- anatase (titanium dioxide), Cu_Ti defect, charge 0, spin 3/2, about C2v symmetry, nucleus: O with 3 Ti at 1.92 to 2.00 Å, 3.83 Å from the atom with the most spin, mean of 4 alike: HSE06 (remark: a lower, rearranged state exists) ¹⁷O hyperfine coupling (Axx + Ayy + Azz)/3 -2.69 MHz, electron–nuclear dipolar coupling constant T for ¹⁷O (A∥ = A_iso + 2T) -2.11 MHz, ¹⁷O quadrupole coupling constant -1.24 MHz, asymmetry parameter η 0.76, site spin magnetisation (Voronoi-cell integration) 0.034 electrons, atomic s spin population ρs (PAW sphere) 0.001 electrons
- Ti + Hg system (two neutral atoms in free space), lowest electronic state found, relative to the separate atoms: scalar-relativistic PBE0 (remark: not checked against measurements) interaction energy at a separation of 1.3 Å 48.98 eV, interaction energy at a separation of 1.4 Å 33.49 eV, interaction energy at a separation of 1.5 Å 23.13 eV, interaction energy at a separation of 1.6 Å 15.82 eV, interaction energy at a separation of 1.8 Å 7.292 eV, interaction energy at a separation of 2 Å 3.162 eV
- defect complex of an oxygen vacancy and an added sulfur atom near the a-SiO₂/a-InGaZnO₄ heterointerface (model 2), 1.2 Å into the amorphous InGaZnO4 from interface 1: HSE06 (remark: one site in one model; shallow levels aren't counted; includes a wider rearrangement of the stack; its depth differs with its charge) q(EF = E_VBM), a-InGaZnO₄ 2 e, charge state of lowest formation energy at the conduction band minimum of amorphous InGaZnO₄ 0.00 e
- Ga₂O₃ with an amorphous structure, Ga atom (neighbours O at 1.88, 1.94, 2.08 and 2.31 Å; nearest metal Ga at 2.99 Å; 1.89 Å from the defect) with the most spin in its sphere at an O vacancy (charge +1; the missing O was bonded to 3 Ga; nearest metals Ga at 1.9 Å, Ga at 2.3 Å, Ga at 2.9 Å, Ga at 3.2 Å and Ga at 3.5 Å): HSE06 on r²SCAN geometries (remark: not checked against measurements; a learned potential made the glass; this method's Ga and In couplings were 30 to 70% too small in two measured radicals; the isotropic part lacks core polarization; this form is never the stable one in HSE06) ⁶⁹Ga Fermi-contact hyperfine constant 4163 MHz, ⁶⁹Ga principal HFCC (smallest in magnitude) 4085 MHz, principal ⁶⁹Ga HFCC (middle in magnitude) 4086 MHz, ⁶⁹Ga HFC tensor principal value of greatest magnitude 4320 MHz
- α-alumina (space group R3̄c), P_Al defect, net spin 0 μB at charge 0 and 1 μB at charge -1: r²SCAN + one-dimensional multiphonon theory with HSE06 coupling (remark: from an extrapolated curve; such values missed their lab check badly, and real capture can be far faster) direct multiphonon electron capture cross-section at 300 K, charge state 0 1.6e-17 cm²
- amorphous In-Ga-Zn-O (In:Ga:Zn = 1:1:2), O atom (neighbours Ga at 1.80 Å (which has 4 O), Zn at 1.96 Å (4 O), Zn at 1.96 Å (4 O)), defect-free, quenched sample 2: HSE06 ΔSCF on r²SCAN geometries (remark: not checked against measurements; a learned potential made the glass) O 1s BE shift vs. mean O BE of the defect-free film -0.05 eV
- Si3N4 on the polar faces of GaN, Si atom (bonded to 4 N at 1.69 to 1.74 Å; 5.0 Å into the amorphous Si3N4 from the interface at the N face (000-1) of GaN) in a stack: PBEsol ΔSCF on HSE06 geometries (remark: atoms' shifts narrowly missed their lab check; one small model of the interface; the frozen core made Si's shifts 12% too large in test molecules) Si 2p chemical shift from the average binding energy in the bulk-like region of the amorphous Si₃N₄ -0.43 eV, ΔEB(Si 2p, initial state) relative to the amorphous Si₃N₄ interior mean -0.52 eV, electronic relaxation contribution to the Si 2p BE shift from the average over interior silicon atoms of the amorphous Si₃N₄ 0.09 eV
- 3C-SiC (space group F-43m), Ta on Si's site, charge +1, no free-carrier scattering: r²SCAN + T-matrix and Boltzmann transport (remark: this method missed its lab check on dopants that give free carriers; the defect's scattering is probably a little low) κL at 300 K with 1 × 10¹⁷ defects/cm³ 498 W/m·K, phonon heat conductivity for 1 × 10¹⁸ defects per cubic centimetre at 300 K 461 W/m·K, phonon contribution to the thermal conductivity at 300 K with 1 × 10¹⁹ defects per cm³ 354 W/m·K, phonon thermal conductivity at 300 K and a defect density of 1 × 10²⁰ cm⁻³ 166 W/m·K